Simulation summary

When SnNi8 [I4/mmm, tetragonal] (-3% biaxial strain in the (001) plane) is calculated with HSE06 hybrid DFT (remark: doubtful), the total energy per atom referenced to zero strain is 23.00 meV per atom and the average in-plane stress (tensile positive) is -10.88 GPa.

We ran DD-r2SCANH+SOC on Cs4FrHBr4 [I4/m, tetragonal] (-1.5% uniaxial strain along [100]) and found that its computed energy gap is 5.57 eV.

When VCa2O3 [Immm, orthorhombic] (-0.8% uniaxial strain along [010]) is calculated with DFT (PBEsol), the atomic volume is 11.8 Å³ per atom.

When Mo3AlV4 [Fmmm, orthorhombic] is calculated with HSE06 hybrid DFT, the DOS within ~0.2 eV of EF is 0.475 states/eV per atom, the G_VRH is 89.10 GPa, the Young's modulus (Voigt–Reuss–Hill average) is 236.4 GPa, the ν (Hill average) is 0.327, the isotropic aggregate VP is 6.738 km s⁻¹ and the vt (polycrystal) is 3.419 km s⁻¹.

When ordered Rb0.5Na0.5InBr2 [P2/m, monoclinic] is calculated with r2SCAN meta-GGA, the density ρ is 3.837 g/cm^3, the average distance from each atom to its closest neighbor is 3.208 Å, the unit-cell parameter a is 8.026 Å, the b-axis lattice constant is 4.615 Å, the c lattice constant is 8.129 Å and the interaxial angle β in the conventional cell is 109.0 degrees.

When AuRb5I4 [I4/mmm, tetragonal] is calculated with DFT-LDA, the E_f is -1.41 eV/atom.

When BiIn2SbS6 [Pmn21, orthorhombic] is calculated with PET-OMAD-S (machine-learned potential), the atomic volume is 23.4 Å³ per atom.

We ran PET-OMAD-S (machine-learned potential) on Hf2Pd3Pt3 [Fmmm] and found that its E_f is -1.02 eV/atom.

When Nb4W3Mo2 [P-3m1] is calculated with LAK, the computed energy gap is 0.00 eV.

We ran CAM-B3LYP on HfSiC2 [Cm, monoclinic] and found that its computed Eg^dir is 4.722 eV.

When PtPO2F6 [Cmmm] is calculated with rVV10, the lowest optical-branch frequency at the BZ center (negative for an imaginary mode) is -315.9 1/cm.

We ran r2SCAN+SOC on InCu2Ag3 [P-6m2, hexagonal] and found that its DOS within ~0.2 eV of EF is 0.227 states/eV per atom.

We ran HSE06 hybrid DFT on MoZrGe4 [Cmmm, orthorhombic] (on the lattice of WMoGe4) and found that its computed energy gap is 0.00 eV.

We ran HSE06+D3(BJ) on Sn2ZrS3Se3 [R3, rhombohedral] and found that its E_f is -0.85 eV/atom.

When ordered In0.5Al0.25Ga0.25Te [Cm, monoclinic] is calculated with r2SCAN meta-GGA, the atomic volume is 32.5 Å³ per atom.

When chalcopyrite cadmium germanium phosphide [I-42d, tetragonal] (-0.5% biaxial strain in the (001) plane) is calculated with HSE06 hybrid DFT, the lowest optical-branch frequency at the BZ center (negative for an imaginary mode) is 66.63 1/cm.

We ran MACE-MPA-0+D3(BJ) (machine-learned potential) on ordered LiZnAs0.25P0.75 [Cm, monoclinic] and found that its compression modulus is 77 GPa.

We ran DFT-LDA on Al2C3 [C2/m, monoclinic] and found that its DOS within ~0.2 eV of EF is 0.218 states/eV per atom.

We ran PET-MAD-S 1.6 (machine-learned potential) on AlZr2Mg [I4/mmm, tetragonal] and found that its compression modulus is 79 GPa.

We ran r2SCAN meta-GGA on Al3Co2Nb3 [P-62m, hexagonal] and found that its density ρ is 6.444 g/cm^3, its average distance from each atom to its closest neighbor is 2.605 Å, its unit-cell parameter a is 6.845 Å, its c lattice constant is 3.033 Å and its mean distance between the aluminum site and the 12 closest atoms is 2.853 Å.

We ran DFT (PBEsol) on BiRh4Mn4Sb3 [P-43m, cubic] and found that its DOS within ~0.4 eV of EF is 0.647 states/eV per atom, its spin polarisation in the vicinity of the Fermi level is 15.81 % and its highest spin magnetic moment among all atomic sites is 3.557 μ_B.

We ran r2SCAN+D3(BJ) on AgCuGa2O4 [P-6m2] (at 4.5 GPa) and found that its atomic volume is 11.2 Å³ per atom.

We ran PET-OMat-S (machine-learned potential) on thallium indium ditelluride [I-4m2, tetragonal] and found that its E_f is -0.33 eV/atom.

When Al5GaP5As [Cm, monoclinic] (-1% biaxial strain in the (001) plane) is calculated with GFN1-xTB (tight binding), the total energy per atom referenced to zero strain is 1.951 meV per atom and the average in-plane stress (tensile positive) is -1.466 GPa.